Simulation summary

Q: What does GGA-PBEsol give for Ni3CuAl2 (P4/mmm)?
A: The lowest ω_opt(Γ) (< 0 if imaginary) is 148.3 cm^-1.

Q: What does GGA-PBEsol give for the (110) surface of Gd2Ge2O7 (C2/m) (5.5 Å film)?
A: The net magnetization is 1.27 μ_B/atom.